Crystal & System & Functional & Remark & Initial-state O 1s binding-energy shift (relative to its element's mean in the defect-free film) [eV] & Initial-state O 1s binding-energy shift (relative to the same atom without the defect) [eV] \\
\hline
In-Ga-Zn oxide (amorphous, 1:3:2 metal atomic ratio) & O atom (bonded to 3 Zn; to 1 Ga and 3 Zn without the defect; 3.35 Å from the defect) at interstitial H (charge +1; as a hydroxyl; nearest metals Ga at 2.3 Å, Zn at 2.4 Å, Ga at 3.3 Å, Zn at 3.3 Å and Zn at 3.4 Å) & r2SCAN & not checked against measurements; a learned potential made the glass; without the cell's charged background, about 0.2 eV higher per unit of positive charge; with the core hole its sign may differ & -0.62 & -0.20 \\
amorphous indium gallium oxide with an atomic In:Ga ratio of 1:1 & O atom (bonded to 3 In and 1 Ga; 3.51 Å from the defect) at interstitial H (charge +1; as a hydroxyl; nearest metals Ga at 2.4 Å, In at 2.7 Å, Ga at 2.8 Å, In at 2.9 Å and In at 3.1 Å) & r2SCAN & not checked against measurements; a learned potential made the glass; includes a lasting rearrangement of the glass; without the cell's charged background, about 0.2 eV higher per unit of positive charge; with the core hole its sign may differ & 0.82 & 0.07 \\
amorphous In-Zn oxide (In:Zn = 1:3) & O atom (bonded to 1 In and 2 Zn; to 1 In and 3 Zn without the defect; 3.06 Å from the defect) at an O vacancy holding one H (charge +1; as H on metal; the missing O was bonded to 3 In and 1 Zn; nearest metals Zn at 2.0 Å, In at 2.1 Å, In at 2.2 Å, In at 2.7 Å and Zn at 2.8 Å) & r2SCAN & not checked against measurements; a learned potential made the glass; without the cell's charged background, about 0.2 eV higher per unit of positive charge; with the core hole its sign may differ & -0.11 & -0.09 \\
a-InGaZnO₄ cooled at a rate of 270 × 10¹² K/s & O atom (bonded to 3 In and 1 Ga; 2.74 Å from the defect) at an O vacancy holding one H (charge +1; as H on metal; the missing O was bonded to 2 In and 1 Ga; nearest metals Ga at 1.9 Å, In at 2.1 Å, In at 2.5 Å, Ga at 3.5 Å and In at 3.5 Å) & r2SCAN & not checked against measurements; a learned potential made the glass; without the cell's charged background, about 0.2 eV higher per unit of positive charge; with the core hole its sign may differ & 0.24 & 0.26 \\